Calculated properties

SnSi5Ge6 in P3m1, neutral Ge vacancy defect (site 5 of 6), 48-atom supercell by r2SCAN (remark: doubtful: the moment doesn't fit the electron count, so bands are partly filled on this k-mesh) → net spin moment of the cell 1.556 μB, largest spin moment on one atom 0.202 μB
Al2O3 in R3m, neutral Al vacancy defect (5-fold site), 35-atom supercell by LDA → net spin moment of the cell 2.969 μB, largest spin moment on one atom 0.412 μB
GeSi3 in R3m, neutral Si vacancy defect (next to 4 Si), 28-atom supercell by PBEsol (remark: doubtful) → net spin moment of the cell 0.220 μB, largest spin moment on one atom 0.036 μB
wurtzite GaN in P63mc, C substituting for N, 1 in 18 by PBE+D3(BJ) (remark: doubtful: the moment doesn't fit the electron count, so bands are partly filled on this k-mesh) → net spin moment of the cell 0.777 μB, largest spin moment on one atom 0.146 μB
Mg6S2Se3Te in P3m1, Cl at the S position (site 1 of 2), 1 in every 6 substituted by r2SCAN (remark: doubtful: the moment doesn't fit the electron count, so bands are partly filled on this k-mesh) → net spin moment of the cell 0.778 μB, largest spin moment on one atom 0.021 μB
BiSbSeTe2, Cl at the Se position in a sheet, 1 in every 4 substituted by PW91 (remark: doubtful) → net spin moment of the cell 0.012 μB, largest spin moment on one atom 0.002 μB
CrF3 in R-3c, Ni at the Cr position, 1 in every 8 substituted by PBEsol → net spin moment of the cell 22 μB, largest spin moment on one atom 2.310 μB
GaNbO4 in Pmc21, neutral Ga vacancy, 24-atom cell by PBEsol → net spin moment of the cell 0.999 μB, largest spin moment on one atom 0.508 μB
BiVP2Br2 in Pm, neutral Br vacancy defect (2-fold site), 24-atom supercell by HSEsol → net spin moment of the cell 2.99 μB, largest spin moment on one atom 1.391 μB
beta-Mn2V2O7 in C2/m, Cu at the Mn position, 1 in every 6 substituted by PBE → net spin moment of the cell 24 μB, largest spin moment on one atom 4.227 μB
calcite-type FeBO3, neutral O interstitial, 40-atom supercell by PBE → net spin moment of the cell 0.000 μB, largest spin moment on one atom 4.087 μB
GeSi5N8 in I-4, neutral Si vacancy (site 2 of 2), 28-atom cell by r2SCAN+rVV10 → net spin moment of the cell 4 μB, largest spin moment on one atom 0.494 μB
Al2PAs in P3m1, neutral Al vacancy (next to 1 As and 3 P), 36-atom cell by PBEsol (remark: doubtful: the moment doesn't fit the electron count, so bands are partly filled on this k-mesh) → net spin moment of the cell 1.248 μB, largest spin moment on one atom 0.103 μB
CsRb3H4 in Pm-3m, Ba at the Cs position, 1 in every 4 substituted by PBEsol (remark: doubtful) → net spin moment of the cell 0.329 μB, largest spin moment on one atom 0.010 μB
In2CTe in R3m, neutral In vacancy defect (3-fold site), -1% biaxial strain in the (0001) plane of the ordered structure, 28-atom supercell by PBE+D3(BJ) → net spin moment of the cell 2.927 μB, largest spin moment on one atom 0.385 μB
Cd3Se2Te in P3m1, As at the Te position, 1 in every 4 substituted by revPBE+D3(BJ) (remark: doubtful: the moment doesn't fit the electron count, so bands are partly filled on this k-mesh) → net spin moment of the cell 0.555 μB, largest spin moment on one atom 0.237 μB